DFT results

compound; case; method; remark; diffuseness 1 - p of electron scattering (share of drift momentum lost, 0 if specular); added resistivity times thickness per surface of a thick film (averaged over current directions) [μΩ cm nm]; added resistivity times thickness per surface of a thick film (current along [1-1-1]) [μΩ cm nm]; added resistivity times thickness per surface of a thick film (current along [01-1]) [μΩ cm nm]; diffuse-scattering cross-section per defect [Å²]; rise in resistivity times thickness over the clean surface's, scaled to one defect per nm² [μΩ cm nm]
bcc-Mo(211) + 1 Si adatom/cell; slab supercell with a 146 Å² surface area per side; PBEsol + Boltzmann transport; the same calculation in r2SCAN missed its lab check; 0.611; 6.81; 6.02; 7.59; 26.8; 2.99